## Ba2PdO3, film with its surfaces parallel to the (100) planes, about 10 Å thick, with Pb for the outermost Ba
DFT (PBE) results
E_vac − EF: 4.0 eV